Computed values

Formula & System & Functional & Remark & Result \\
\hline
N2O* → N2* + O* on Cp-precovered Rh(111) (1.9 Cp/nm²) & supercell area of 1.57 nm² & harmonic transition-state theory on RPBE//rev-vdW-DF2 & the reactant is unbound in this method, so this means little & 200 °C forward rate constant, log10(k/s⁻¹) 12.3; 300 °C forward rate constant, log10(k/s⁻¹) 12.4; 400 °C forward rate constant, log10(k/s⁻¹) 12.6 \\
Ru(C2H5)Cp(CO)2* → Ru(C2H4)Cp(CO)2* + H* on Ru(10-15) precovered with 8.9 CO per nm² & supercell area of 1.69 nm² & harmonic transition-state theory on optB88-vdW//rev-vdW-DF2 & the same calculation in rev-vdW-DF2 missed its lab check on clean surfaces' barriers; may be too fast, as any rise to the separated fragments isn't counted & 200 °C forward rate constant, log10(k/s⁻¹) 1.7; 300 °C forward rate constant, log10(k/s⁻¹) 3.6; 400 °C forward rate constant, log10(k/s⁻¹) 4.9 \\
the reaction CHCCHCCH* + O* → CHCCHCC* + OH* on Ir(100) & - & harmonic transition-state theory on r²SCAN+rVV10//rev-vdW-DF2 & the same calculation in rev-vdW-DF2 missed its lab check on barriers & log10 of the forward reaction rate per site in s⁻¹ at unit coverages and 200 °C 4.2; log10 of the forward reaction rate per site in s⁻¹ at unit coverages and 300 °C 5.7; log10 of the forward reaction rate per site in s⁻¹ at unit coverages and 400 °C 6.8; base-10 logarithm of the per-site reverse rate constant in s⁻¹ at 300 °C and unit coverages 6.9 \\
the reaction HCHO* → CH2* + O* on Mo(110) precovered with 1.7 PhEt per nm² & 1.75 nm² cell, PhEt: ethylbenzene & harmonic transition-state theory on RPBE//rev-vdW-DF2 & the search may have missed a lower arrangement of the layer & 200 °C forward rate constant, log10(k/s⁻¹) 7.2; 300 °C forward rate constant, log10(k/s⁻¹) 8.2; 400 °C forward rate constant, log10(k/s⁻¹) 9.0; base-10 logarithm of the per-site reverse rate constant in s⁻¹ at 300 °C and unit coverages -6.6 \\
the reaction RuH2(PF3)4* → RuH2(PF3)3* + PF3* on Al-terminated RuAl(100) precovered with 13.6 H per nm² & 1.61 nm² cell & harmonic transition-state theory on optB88-vdW//rev-vdW-DF2 & the same calculation in rev-vdW-DF2 missed its lab check on clean surfaces' barriers; an adsorbed state may be short-lived; it may split as it lands; only an estimate, as no saddle converged; may be too fast, as any rise to the separated fragments isn't counted & 200 °C forward rate constant, log10(k/s⁻¹) 9.2; 300 °C forward rate constant, log10(k/s⁻¹) 10.1; 400 °C forward rate constant, log10(k/s⁻¹) 10.8 \\
the reaction H2* + F* → HF* + H* on Hf/N-terminated HfN(100) & - & harmonic transition-state theory on optB88-vdW//rev-vdW-DF2 & the same calculation in rev-vdW-DF2 missed its lab check on barriers; freeing the products takes more than this barrier; only an estimate, as no saddle converged; a reactant or product has no intact minimum & log10 of the forward reaction rate per site in s⁻¹ at unit coverages and 200 °C -5.8; log10 of the forward reaction rate per site in s⁻¹ at unit coverages and 300 °C -2.8; log10 of the forward reaction rate per site in s⁻¹ at unit coverages and 400 °C -0.8 \\
the reaction cyclo[C(CHCH3)CHCHCHCH]* → cyclo[C(CHCH2)CHCHCHCH]* + H* on Ni/Si-terminated NiSi(010) (axes b < a < c) & - & harmonic transition-state theory on r²SCAN+rVV10//rev-vdW-DF2 & the same calculation in rev-vdW-DF2 missed its lab check on barriers & 200 °C forward rate constant, log10(k/s⁻¹) -0.6; 300 °C forward rate constant, log10(k/s⁻¹) 1.8; 400 °C forward rate constant, log10(k/s⁻¹) 3.4; base-10 logarithm of the per-site reverse rate constant in s⁻¹ at 300 °C and unit coverages 0.7; log10 of the reaction probability per incident gas molecule at 300 °C 0.0 \\
Cl loss from SiClN(CH3)2* to give SiN(CH3)2* and Cl* on the Si-terminated (210) facet of HfSi (axis convention b < c < a) & - & harmonic transition-state theory on optB88-vdW//rev-vdW-DF2 & the same calculation in rev-vdW-DF2 missed its lab check on barriers & 200 °C forward rate constant, log10(k/s⁻¹) 12.2; 300 °C forward rate constant, log10(k/s⁻¹) 12.3; 400 °C forward rate constant, log10(k/s⁻¹) 12.4; base-10 logarithm of the per-site reverse rate constant in s⁻¹ at 300 °C and unit coverages 8.7 \\
reaction SiH3N(CH3)2* → N(CH3)2* + SiH3* on Si-terminated PtSi(011) (axes b < a < c) precovered with 3.8 CH2CHCH2 per nm² & supercell area of 1.58 nm² & harmonic transition-state theory on optB88-vdW//rev-vdW-DF2 & the same calculation in rev-vdW-DF2 missed its lab check on clean surfaces' barriers; may be too fast, as any rise to the separated fragments isn't counted & 200 °C forward rate constant, log10(k/s⁻¹) 6.1; 300 °C forward rate constant, log10(k/s⁻¹) 6.7; 400 °C forward rate constant, log10(k/s⁻¹) 7.2 \\
elementary step SiF2I* → SiF2* + I* at the Co/Si-terminated (110) surface of CoSi2 & - & harmonic transition-state theory on rev-vdW-DF2 & this method missed its lab check on barriers & 200 °C forward rate constant, log10(k/s⁻¹) 12.0; 300 °C forward rate constant, log10(k/s⁻¹) 12.2; 400 °C forward rate constant, log10(k/s⁻¹) 12.3; base-10 logarithm of the per-site reverse rate constant in s⁻¹ at 300 °C and unit coverages 12.4 \\
reaction TiO(CH3CH(CH3)O)2* → Ti(CH3CH(CH3)O)2* + O* on N/Ti-terminated TiN(100) & - & harmonic transition-state theory on RPBE//rev-vdW-DF2 & - & 200 °C forward rate constant, log10(k/s⁻¹) -10.0; 300 °C forward rate constant, log10(k/s⁻¹) -5.9; 400 °C forward rate constant, log10(k/s⁻¹) -3.0; base-10 logarithm of the per-site reverse rate constant in s⁻¹ at 300 °C and unit coverages 8.2 \\
CH3* → CH2* + H* on Al/Cu-terminated θ-CuAl2(101) & - & harmonic transition-state theory on r²SCAN+rVV10//rev-vdW-DF2 & the same calculation in rev-vdW-DF2 missed its lab check on barriers & 200 °C forward rate constant, log10(k/s⁻¹) -0.6; 300 °C forward rate constant, log10(k/s⁻¹) 1.6; 400 °C forward rate constant, log10(k/s⁻¹) 3.2; base-10 logarithm of the per-site reverse rate constant in s⁻¹ at 300 °C and unit coverages 6.0 \\
elementary step SiH2I2* → SiHI2* + H* on the Co/Si-terminated CoSi(100) surface precovered by 3.2 Me-amd nm⁻² & 1.56 nm² cell, Me-amd: N,N'-dimethylacetamidinate & harmonic transition-state theory on optB88-vdW//rev-vdW-DF2 & the same calculation in rev-vdW-DF2 missed its lab check on clean surfaces' barriers; it may split as it lands; the layer has a lower arrangement that the search missed; the barrier may be too low, as DFT didn't follow the whole path & 200 °C forward rate constant, log10(k/s⁻¹) 4.4; 300 °C forward rate constant, log10(k/s⁻¹) 5.7; 400 °C forward rate constant, log10(k/s⁻¹) 6.7 \\
AlH–Br bond-breaking step AlHBr* → AlH* + Br* on Al-terminated D023-ZrAl3(110) & - & harmonic transition-state theory on r²SCAN+rVV10//rev-vdW-DF2 & the same calculation in rev-vdW-DF2 missed its lab check on barriers & 200 °C forward rate constant, log10(k/s⁻¹) 10.9; 300 °C forward rate constant, log10(k/s⁻¹) 11.2; 400 °C forward rate constant, log10(k/s⁻¹) 11.5; base-10 logarithm of the per-site reverse rate constant in s⁻¹ at 300 °C and unit coverages 9.7 \\